Q: What does DFT-HSE06 give for Hf on In's site next to interstitial O in InGaZnO4 in P2/m (with its cations ordered, on the In site with 6 O neighbours at a mean 2.19 Å, net spin 1 μB at charge 0 and 0 μB at charge -1) (remark: one charge is never the lowest (negative U))?
A: The mass-weighted displacement ΔQ between the charge states (0/-1) is 3.50 amu^½ Å and the largest displacement of an atom between the charge states (0/-1) is 0.23 Å.

Q: What does G0W0@ωB97X-D3(BJ)//ωB97X-D3(BJ) give for gaseous AlCl2(NiPr2) (name: dichloro(diisopropylamido)aluminium) (remark: not checked against measurements)?
A: The binding energy of occupied level 20 (counted from the highest, with levels of like energy grouped) is 23.4 eV, the binding energy of occupied level 21 (counted from the highest, with levels of like energy grouped) is 24.8 eV, the binding energy of occupied level 22 (counted from the highest, with levels of like energy grouped) is 25.0 eV, the binding energy of occupied level 23 (counted from the highest, with levels of like energy grouped) is 25.1 eV and the binding energy of occupied level 24 (counted from the highest, with levels of like energy grouped) is 27.8 eV.

Q: What does ωB97M-V//ωB97X-D3(BJ) give for gaseous CoMe(CO)3 (name: tricarbonyl(methyl)cobalt) (remark: not checked against measurements; unsure, as CCSD(T) disagrees; the double hybrid and the other functionals disagree; a ground state's spin is unsure)?
A: The vertical ionization energy is 7.48 eV and the adiabatic ionization energy is 7.05 eV.

Task: estimate the transition-state theory on r²SCAN+rVV10 result for the etch step (*GeH)(*Si)2Si(OH) + HF(g) + HF(g) → (*GeH)(*Si)2SiF + HF(g) + H2O(g) (HF replacing OH, with a second HF as the proton's relay) on Si0.5Ge0.5(100), with OH on each dimer's Si and H on its Ge, on alternate sides of the row (at the Si that starts bonded to O at 1.66, Si at 2.35, Si at 2.36 and Ge at 2.47 Å, whose 1.66 Å bond breaks, 1.22 nm² cell) (remark: this method missed its lab check on barriers; one random arrangement of the alloy; the products lie above the transition state).
Answer: log10 of the rate constant of crossing the barrier in s⁻¹ (from the adsorbed state, 25 °C) -3.2, log10 of the rate constant of crossing the barrier in s⁻¹ (from the adsorbed state, 250 °C) 3.1 and log10 of the rate constant of crossing the barrier in s⁻¹ (from the adsorbed state, 600 °C) 6.5

Q: What does TASK give for Ga on Si's site near the interface of amorphous SiO2 on amorphous InGaZnO4 (5.7 Å into the amorphous SiO2 from interface 2, at a site bonded to 4 O) (remark: one site in one model; involves a charge at which the stack's own anions bond to each other; the same calculation in HSE06 missed its lab check)?
A: The effective correlation energy U (charge 0) is -0.25 eV.

Q: What does DFT-HSE06 give for the C–Si complex (C_O–Si_Al) in α-alumina (charge +1, spin 1, about C1 symmetry, nucleus: O with 4 Al at 1.86 to 1.99 Å, 2.68 Å from the atom with the most spin)?
A: The principal ¹⁷O hyperfine value (smallest in size) is -8.66 MHz, the principal ¹⁷O hyperfine value (middle in size) is -8.71 MHz, the principal ¹⁷O hyperfine value (largest in size) is -19.1 MHz and the core-polarization part of the isotropic ¹⁷O hyperfine coupling is 2.45 MHz.

Q: What does RPBE on r²SCAN geometries give for Bi at a substitutional site in hafnium in P63/mmc, No. 194 (remark: not checked against measurements)?
A: The solution energy (against bulk Bi) is 0.09 eV.

Q: What does r²SCAN+rVV10//rev-vdW-DF2 give for the reaction chd* → cyclo[CH2CHCHCHCHCH]* + H* on Ru(0001) precovered with 3.1 Me-amd per nm² (1.59 nm² cell, Me-amd: N,N'-dimethylacetamidinate, chd: 1,3-cyclohexadiene) (remark: the same calculation in rev-vdW-DF2 missed its lab check on clean surfaces' barriers; any barrier to entering the layer is left out)?
A: The energy of the transition state relative to the gas-phase reactant is -0.31 eV.

Task: estimate the DFT-HSE06 result for Ir on Zr's site in monoclinic ZrO2 in P21/c (charge +2, spin 3/2, about C1 symmetry, nucleus: O with 1 Ir at 1.93 Å and 2 Zr at 2.14 Å, 1.93 Å from the atom with the most spin).
Answer: net p spin on the atom (in its PAW sphere) 0.090 electrons

Q: What does harmonic transition-state theory on r²SCAN+rVV10//rev-vdW-DF2 give for the reaction Ni(EtCp)2* → Ni(cyclo[C(CHCH3)CHCHCHCH])(EtCp)* + H* on Ni/Si-terminated NiSi(111) precovered with 7.8 Ni per nm² (1.54 nm² cell) (remark: the same calculation in rev-vdW-DF2 missed its lab check on clean surfaces' barriers; an adsorbate's ring lies on the surface, and has nearly left its metal; may be too fast, as any rise to the separated fragments isn't counted)?
A: The log10 of the forward rate constant in s⁻¹ (200 °C) is 3.5, the log10 of the forward rate constant in s⁻¹ (300 °C) is 5.3 and the log10 of the forward rate constant in s⁻¹ (400 °C) is 6.5.

Q: What does DFT-PBEsol give for In at the coincidence interface between Ru(0001) and β-Si3N4(0001) (1 solute per 1.58 nm², 25:3 surface unit cell match, twist angle 30°, Si3N4 strain 2.6% and 2.6%) (remark: not checked against measurements; an idealized interface, with no sites tried inside the Si3N4)?
A: The segregation energy from a substitutional site in bulk Ru (negative if bound) (most stable site) is -1.69 eV.

Task: estimate the r²SCAN+rVV10 result for a (0001) slab in vacuum with 6 cation layers cleaved from bulk wurtzite GaN (space group P6_3mc) (2×2 lateral cell of 35 Å², positive face decorated with OH⁻ and negative face with H⁺, 2 per face per cell) (remark: not checked against measurements).
Answer: mean bond length of N bound to 4 cations (at the polarization's positive face) 1.99 Å, mean Bader charge of N bound to 4 cations (at the polarization's positive face) -1.58 e, mean bond length of NH2 bound to 2 cations (at the polarization's positive face) 2.10 Å, mean Bader charge of NH2 bound to 2 cations (at the polarization's positive face) -0.55 e, mean bond length of O bound to 3 cations (at the polarization's positive face) 2.02 Å and mean Bader charge of O bound to 3 cations (at the polarization's positive face) -1.27 e

Task: estimate the DFT-r2SCAN result for an In atom (bonded to 5 O; to 4 O without the defect; 3.61 Å from the defect) at interstitial H (charge -1; as a hydroxyl; nearest metals In at 2.6 Å, In at 2.7 Å, In at 2.8 Å, In at 3.5 Å and In at 3.6 Å) in In2O3 in the amorphous phase (remark: such values missed their lab check, which had only other elements; a learned potential made the glass; the structure isn't a minimum in HSE06; it may ionize in a larger cell; metals trap two of the electrons, and in HSE06 such forms are almost never as stable as charge +1; includes a lasting rearrangement of the glass).
Answer: quadrupole coupling C_Q of ¹¹⁵In -203 MHz and field-gradient asymmetry η 0.85

Q: What does DFT-HSE06 give for the C–Ta complex (C_O–Ta_Hf) in monoclinic hafnium oxide in P21/c, No. 14 (charge 0, spin 1/2, on the O site with 4 Hf at a mean 2.20 Å, about C1 symmetry, nucleus: Ta with 6 O at 1.96 to 2.26 Å and 1 C at 2.03 Å, part of the defect, 2.03 Å from the atom with the most spin) (remark: transition-metal guests' couplings missed their lab check; this charge is never the stable one; the isotropic part lacks core polarization; in a test radical the isotropic part was over 25% off the all-electron value)?
A: The axial ¹⁸¹Ta hyperfine coupling b (A∥ = a + 2b) is 3.83 MHz.

Task: estimate the LAK on r²SCAN geometries result for a metal with a share of the trapped electrons at an O vacancy holding one H (charge -1; with two electrons trapped on metals) in non-crystalline Ga-Zn oxide of metal composition Ga:Zn = 5:1 (remark: such values missed their lab check; a learned potential made the glass; some sites include a lasting rearrangement of the glass).
Answer: size of the quadrupole coupling C_Q of ⁷¹Ga (mean over 52 sites where that is Ga) 25.1 MHz, size of the quadrupole coupling C_Q of ⁷¹Ga (lowest of 52 sites where that is Ga) 13.8 MHz, size of the quadrupole coupling C_Q of ⁷¹Ga (highest of 52 sites where that is Ga) 40.2 MHz, scatter (1σ) of the size of the quadrupole coupling C_Q of ⁷¹Ga (over 52 sites where that is Ga) 6.1 MHz, size of the quadrupole coupling C_Q of ⁷¹Ga (mean over the 38 sites where it's bonded to 3 O) 25.7 MHz and size of the quadrupole coupling C_Q of ⁷¹Ga (mean over the 7 sites where it's bonded to 3 O and 1 H) 26.3 MHz

Q: What does r²SCAN-D4/SMD//B3LYP-D4 give for the aqueous cleavage of the Si-N bond of Si(NHSiH3)(NH2)2-NH2 (a cluster model of silicon nitride) by HO2⁻ (keeping its O-O bond) (3 further explicit waters, etchant at 1 mol/L, associative path) (remark: this method missed its lab check)?
A: The Gibbs energy of the product complex relative to the separated reactants (25 °C) is -29.2 kJ/mol.